Simulation summary

| formula | space group | functional | Reuss-averaged bulk modulus at 300 K (PBEsol) [GPa] |
|---|---|---|---|
| LaMg2Ni9 | R-3m | PBEsol, Reuss's bound at 300 K | 138.8 |